Simulation summary

Crystal, Symmetry, Case, Method, Remark, Result
monoclinic (P21/c) HfO₂ with V on 6.25% of cation sites and N on 3.12% of anion sites, -, "zero stress, one Hf₃₀V₂O₆₂N₂ special quasirandom structure (SQS)", r2SCAN+rVV10, not checked against measurements, shortest pseudocubic lattice parameter 5.088 Å; length of the middle pseudocubic axis 5.155 Å; largest of the three pseudocubic cell lengths 5.263 Å
α-quartz germanium(IV) oxide, "P3₁21, trigonal", "N replacing O, charge +1, spin 1, about C1 symmetry, nucleus: O with 2 Ge at 1.74 to 1.75 Å, 3.16 Å from the atom with the most spin", DD-PBE0 on HSE06 geometries, "a lower, rearranged state exists", ¹⁷O A_iso -2.44 MHz; anisotropic part b of the ¹⁷O hyperfine interaction (A∥ = a_iso + 2b) -0.97 MHz; e²qQ/h for ¹⁷O -7.35 MHz; Voronoi atomic spin population ρ 0.009 electrons
the reaction CH3CH* → CH3C* + H* on Al/Ni-terminated NiAl(110), -, -, optB88-vdW//rev-vdW-DF2, the same calculation in rev-vdW-DF2 missed its lab check, activation barrier relative to the adsorbed reactant 0.40 eV
"Si(OSiH₃)₂(CH₃)-OSiH₃ + H2O reaction (aqueous, HF-assisted, Si-O cleavage, low-k OSG cluster model)", -, "microsolvated by 3 additional H2O, c(etchant) = 1 mol/L, direct path without an adduct", PBE0-D3(BJ)/SMD//B3LYP-D4, this method missed its lab check, Δ‡G at 25 °C (greatest increase from the reactants or any preceding local minimum) 103.3 kJ mol⁻¹; log10 of the per-bond transition state theory rate in s⁻¹ at 25 °C in 1 M etchant -5.3
gaseous NF3, -, name: nitrogen trifluoride, ωB97M-V//ωB97X-D3(BJ), -, energy of the optimised cation relative to the vertically ionised molecule -1.10 eV
a vacancy of S in free-standing monolayer GeS (puckered), -, -, rev-vdW-DF2, an unsure charge correction; its spin or shape changed in this method; such values missed their lab check, double donor level (2+/+) above Ev -0.45 eV; double donor level (2+/+) below Ec 2.11 eV; CTL (+2/+1) w.r.t. vacuum -5.61 eV
"amorphous multicomponent oxide with In, Ga and Zn cations in a mole ratio of 3:2:1", -, "O atom (bonded to 1 In, 2 Ga and 1 Zn; to 2 Ga and 1 Zn without the defect; 3.49 Å from the defect) at an O vacancy (charge +2; the missing O was bonded to 2 In, 1 Ga and 1 Zn; nearest metals Zn at 2.5 Å, In at 2.8 Å, Ga at 2.8 Å, In at 3.3 Å and In at 3.5 Å)", DFT-r2SCAN, "not checked against measurements; a learned potential made the glass; includes a lasting rearrangement of the glass; without the cell's charged background, about 0.2 eV higher per unit of positive charge; with the core hole its sign may differ", "initial-state O 1s core-level shift (CLS) from the mean O binding energy in the defect-free film 0.45 eV; ΔEB(O 1s, initial state) with respect to the same site in the defect-free cell 0.29 eV"
the aqueous reaction HF + Si(OH)3(AsH2) → SiF(OH)3 + AsH3, -, "undissociated molecules at 1 mol/L in pure water, no explicit solvent", ωB97M-V/C-PCM//B3LYP-D4, checked against only a few measurements, free-energy change ΔG from reactants to products at 25 °C -128.8 kJ mol⁻¹
beta-carborundum, -, "Si vacancy paired with the C vacancy, 3C polytype, charge 0, spin 1, about C3v symmetry, nucleus: Si with 4 C at 1.83 to 1.91 Å, 1.83 Å from the atom with the most spin, mean of 3 alike", PBEsol on HSE06 geometries, -, Voronoi atomic spin population ρ 0.007 electrons
"m-Hf₀.₅Zr₀.₅O₂ (1̄11) slab in vacuum (P21/c, 4 cation layers)", -, "interleaved Hf and Zr atomic planes, adsorbate-free", r2SCAN+rVV10, not checked against measurements, "cation layer 1–2 spacing (surface layer = 1, avg. of both sides) 3.165 Å; cation layer 2–3 spacing (surface layer = 1, avg. of both sides) 3.154 Å"
[VO(OH)(H₂O)₄]²⁺(aq) ⇌ [VO₂(H₂O)₄]⁺(aq) + H⁺(aq), -, -, ωB97M-V/SMD//B3LYP-D4 with 12 explicit outer waters plus a DLPNO-CCSD(T) correction found without them, the same calculation in ωB97M-V/SMD missed its lab check; the method's mean absolute error on like measurements is 1.9 log units, "dissociation constant (pKa, 25 °C) -7.0"
the reaction Ti(N(CH3)2)Cl* → Ti(N(CH3)2)* + Cl* on N/Ti-terminated TiN(100), -, -, rev-vdW-DF2, -, "dTS(Ti-Cl), breaking bond 3.82 Å; magnitude of the imaginary vibrational wavenumber at the saddle point, slab kept rigid 69 1/cm; net adsorbate charge at the transition state from Bader analysis -0.33 e; ZPE(TS) − ZPE(reactant state) -0.02 eV"
a-Si₃N₄ with 4.3 NH₂/nm² and 4.3 NH/nm², -, "surface Si atom (bonded to 3 N, and to O of the adsorbate; 2.2 Å below the adsorbate-free surface's top heavy atom) beside reacted butanal (inserted into a surface Si-N bond), areal coverage of 0.86 per square nanometer", r2SCAN+rVV10, "one small patch, and a learned potential made the glass; the surface is metastable, as it has a lower form; other products may be lower", smallest bond length d(Si–N) 1.70 Å; longest Si–N bond 1.73 Å; interatomic distance of the Si-O bond (substrate to adsorbate) 1.67 Å
isolated neutral Pd–Bi diatomic system, -, "lowest electronic state found, positive when Bi carries the partial positive charge", scalar-relativistic r2SCAN, -, dipole moment at R = 1.5 Å 0.39 D; dipole moment at R = 1.6 Å 0.02 D; dipole moment at R = 1.8 Å -0.01 D; dipole moment at R = 2 Å -0.09 D; dipole moment at R = 2.2 Å -0.06 D; dipole moment at R = 2.4 Å -1.21 D
GaN, P63mc, "Cr on Ga's site at the threading edge (a-type) dislocation, Burgers vector 1/3⟨11-20⟩, line along [0001], glide plane (1-100), core structure: 5/7 ring, one defect per 10.4 Å of line", DFT-r2SCAN, not checked against measurements, (+1/0) transition level above the bulk valence band maximum for the defect in bulk material 1.82 eV
a-MoO₃ with 4.1 OH/nm² (Mo native oxide model), -, "reaction O-H* + HfI4 → O-HfI3* + HI, supercell area 1.46 nm², p_gas = 10 Pa", transition-state theory on optB88-vdW//r2SCAN+rVV10, r2SCAN+rVV10 missed its lab check on sticking probabilities; one patch of a glass that a learned potential made, "decadic logarithm of the reverse reaction rate constant, k in s⁻¹, at 250 °C 8.2; log10 of the probability of reaction per gas-surface collision at 250 °C 0.0"